First-principles data

formula & space group & system & theory & remark & substitution energy [eV] \\
\hline
HgSe2Zn & R3m & Al replacing Hg, under -1% of biaxial strain in the (0001) plane ({111} on the underlying cubic axes), 1 in 7 & LDA & doubtful: it includes the strain energy of another functional's geometry & -0.94 \\
tetragonal lead titanium oxide & P4mm & Hf replacing Ti, 1 in 6 & PET-OMAD-S (machine-learned potential) & - & -0.98 \\
WMoTe4 & P-6m2 & Sb substituting for W, 1 in 4 & LDA & doubtful: it includes the strain energy of another functional's geometry & 2.52 \\
CHfNTi & I-4m2 & vanadium replacing Ti, 1 in 8 & r2SCAN+rVV10 & doubtful: it includes the strain energy of another functional's geometry & 1.61 \\